Computed values

Compound  Symmetry  Case  Method  Electron affinity (EA) [eV]  measured
InGa4As5 (010) surface  Cm  4.1 Å film  DFT (PBEsol)  3.7  -
BaMnP2Se8 (10-10) surface  P-3  10.5 Å film  r2SCAN meta-GGA  5.6  -
Cs2MnSnTe4 (001) surface  Fddd  19.0 Å film  r2SCAN meta-GGA  3.4  -
LiBaBi  P4/nmm  (100) surface, 14.9 Å film  WC  1.5  -
MgLa2O4  Cmce  (110) surface, 12.5 Å film  HSE06 hybrid DFT  1.1  -
Hg2Zn2SeTe3 (11-20) surface  P3m1  8.7 Å film  HSE06 hybrid DFT  3.9  -
SnS2 (110) surface  I-42d  6.1 Å film  sX-LDA  5.4  SnS2 (P-3m1): electron affinity 4.16 eV (single crystal, 300 K, slight surface contamination, possible band bending, XPS and IPES)
MgHgS2 (100) surface  Pna21  3.5 Å film  DFT (PBEsol)  3.7  -
beta-NaFeO2-type MgSnN2 (100) surface  -  14.8 Å film  DFT-LDA  4.4  -
Sr2MnO3Cl (100) surface  P4/nmm  5.8 Å film  r²SCAN+rVV10  3.3  -
LuO2 (010) surface  C2/m  3.6 Å film  optB88-vdW  2.6  -
InSb3Se6  P21/m  (010) surface, 4.1 Å film  DFT (PBEsol)  3.9  -
CdZn4S5 (100) surface  Imm2  7.7 Å film  r²SCAN+D4  3.6  -
MgZrN2 (100) surface  Pnma  9.6 Å film  optB86b-vdW  2.7  -
CdZn2SSe2 (100) surface  I-4m2  10.0 Å film  DFT-LDA  4.2  -
BaCaGe (100) surface  Pnma  17.0 Å film  WC  2.8  -